With Boltzmann equation in r²SCAN, we obtain for InSbSiO₆ (P312) (temperature: 300) an average lattice thermal conductivity at room temperature from the Boltzmann transport equation with r2SCAN of 16.63 W/(m·K), a smallest principal value of the lattice thermal conductivity tensor at room temperature calculated with the r²SCAN functional of 15.8 W/(m·K), a κ_L anisotropy (max/min) at room temperature from the r²SCAN phonon BTE of 1.08, a mean phonon Γ/ω at room temperature (r2SCAN BTE) of 0.79 % and a r2SCAN BTE coherent share of κ_lat at room temperature of 0.91 %.

With DFT (r2SCAN), we obtain for KBaSnNbO₆ (F-43m) a density ρ of 5.98 g/cm³, a formation energy with respect to competing phases of -9 meV/atom and a cohesive energy E_c of 5.59 eV atom⁻¹.